interstitial hydrogen near the interface between amorphous HfO2 and the underlying amorphous In2O3, d = 3.4 Å from interface 1 into a-HfO2, bonding: 1 O (q = +1), 2 Hf (q = -1) / r²SCAN (remark: one site in one model; a metastable level in HSE06; not converged with the cell's size; its depth differs with its charge; the same calculation in HSE06 missed its lab check) / trap energy ET − EV for the 0/-1 transition, with respect to the a-In2O3 valence band 0.74 eV